DFT results

C₂₈H₃₈Br₂Cu₂N₂P₂PtS₂ [P1̄]; r²SCAN+rVV10; field gradient Vzz (N): -7.78 ×10²¹ V/m²; field gradient's asymmetry (N): 0.02; quadrupole coupling size (N): 3.84 MHz; highest NQR line (N): 2.90 MHz; field gradient Vzz (Cu): -6.09 ×10²¹ V/m²; field gradient's asymmetry (Cu): 0.81
SnAlY₂C [P4/mmm]; r²SCAN; permittivity at 633 nm (ε1): 1.9; permittivity at 633 nm (ε2): 20
Bi₂ErTl₃Se₆ [C2/m]; r²SCAN+rVV10; electron density of states mass: 0.35 m_e; effective density of conduction states at 300 K: 5.2e+18 per cm³; distance to the next conduction band: 0.79 eV; hole mass: 0.77 m_e; hole density of states mass: 0.99 m_e; effective density of valence states at 300 K: 2.5e+19 per cm³
Zn₈Ir₄Sr [I4/mmm]; r²SCAN; plasma frequency: 5.26 eV; rms Fermi velocity: 7.21 ×10⁵ m/s; resistivity times mean free path: 13.5 ×10⁻¹⁶ Ω m²; lowest plasma frequency: 4.33 eV; highest plasma frequency: 5.67 eV; resistivity times mean free path along best axis: 12.0 ×10⁻¹⁶ Ω m²